Simulation summary

Compound  Symmetry  System  Theory  Remark  Result
CaZn2Al2 intermetallic  P4/nmm  (110) face, thickness t = 8.3 Å  r²SCAN+D3(BJ)  -  WF 3.92 eV
Be2ZnTe3 (beryllium zinc telluride)  Cc  (010) face, thickness t = 6.1 Å  HISS+SOC  doubtful: it includes the strain energy of another functional's geometry  E_surf 0.41 J/m²